Computed values

According to DFT (r2SCAN), Fe5Ni7 (C2/m, no. 12) has a Bader partial charge averaged over Fe sites of 0.31 e and a Bader partial charge averaged over Ni sites of -0.22 e. At the DFT (r2SCAN) level, GdCoOsSi2 (I-4m2, no. 119) shows a Bader partial charge averaged over Gd sites of 1.63 e, a Bader partial charge averaged over Co sites of -0.36 e, a Bader partial charge averaged over Os sites of -2.04 e and a Bader partial charge averaged over Si sites of 0.38 e.